Q: What does r²SCAN with HSE06 band edges give for interstitial Ba in Ba4TiN4 (P-1) (in equilibrium with the phases into which the crystal would decompose) (remark: further charges may be stable)?
A: The formation energy with Fermi level at valence band top (charge +2) is 0.85 eV and the formation energy with Fermi level at valence band top (charge +1) is 1.88 eV.

Task: estimate the r²SCAN with HSE06 band edges result for interstitial Ge in Sr3GeO5 (P4/ncc) (in the growth that favours it most) (remark: further charges may be stable).
Answer: formation energy with Fermi level at valence band top (charge +3) -1.77 eV and formation energy with Fermi level at valence band top (charge +2) -1.02 eV

Q: What does r²SCAN with HSE06 band edges give for a nitrogen-on-oxygen substitution in scheelite LuVO4 (optimal growth conditions for forming the defect) (remark: further charges may be stable)?
A: The formation energy with Fermi level at valence band top (charge +2) is -0.38 eV.

Q: What does r²SCAN with HSE06 band edges give for an indium-on-zinc substitution in zinc blende ZnO (optimal growth conditions for forming the defect) (remark: further charges may be stable)?
A: The formation energy with Fermi level at valence band top (charge 0) is 0.51 eV.